crystal & space group & system & functional & bulk modulus [GPa] \\
\hline
Sr4N2FCl & R-3m & - & PET-MAD-S 1.6 (machine-learned potential) & 51 \\
IrIn2 & Fm-3m & at the lattice parameters of IrPb2 & r2SCAN & 52 \\